W2CrO9 (space group P4/mmm), on the lattice of W2MoO9 by LAK → density of states within about 0.4 eV of the Fermi energy 0.343 states/eV per atom, spin polarization near the Fermi level 13.82 %, maximum spin magnetic moment on a single atom 0.207 μB
ordered Hf₀.₅Zr₀.₂₅Ti₀.₂₅Se₂ (space group P3̄m1, no. 164), -2.4% biaxial strain in the (0001) plane by DFT-LDA → density of states within about 0.4 eV of the Fermi energy 0.234 states/eV per atom